CaPdSi in P213 | r2SCAN meta-GGA | average net Bader charge per Ca atom 1.42 e | average net Bader charge per Pd atom -1.56 e | average net Bader charge per Si atom 0.14 e
Nb₅Mn₄P₄ in I4/m | r2SCAN meta-GGA | resistivity–mean free path product along the worst axis 28.1 ×10⁻¹⁶ Ω m²
Sr2MgP2 in Ibam | r2SCAN+rVV10 | number of electrons in occupied 3p states per P atom 5.0 | centre of gravity of the occupied P 3p states with respect to the top of the valence band -1.42 eV
BaTiO₃ in P3̄m1 | HSE06 hybrid DFT | computed Eg (direct) 3.21 eV | computed energy gap including spin-orbit interaction 3.20 eV; vs measured: BaTiO3 (P4mm): smallest direct gap 3.05 eV (298 K, optical absorption), band gap 3.23 eV
KSn₃As₃ in Pnma | r2SCAN+rVV10 | electron density-of-states effective mass 0.60 m0 | conduction band effective density of states Nc at 300 K 1.2e+19 cm⁻³ | CB1–CB2 separation 0.00 eV | effective mass of a hole (m*h) 0.46 m0 | hole DOS mass mdh 0.81 m0 | effective DOS Nv (T = 300 K) 1.8e+19 cm⁻³
Ta₂SeS₃ in P6̄m2 | r2SCAN+rVV10 | resistivity–mean free path product along the worst axis 125 ×10⁻¹⁶ Ω m² | transport spin polarization 13 %
C₁₄H₁₂F₂N₆O₂S in P1̄ | r2SCAN+rVV10 | sulfur electric field gradient (Vzz) 3.65 ×10²¹ V/m² | EFG asymmetry parameter η at the S site 0.89 | S NQCC (absolute value) 6.12 MHz | frequency of the uppermost S NQR line 3.44 MHz
Ti₄ZnGa₃ in Fmmm | r2SCAN meta-GGA | reflectance at 450 nm 47 % | reflectance at 550 nm 48 % | reflectance at 633 nm 49 % | reflectance at 650 nm 49 %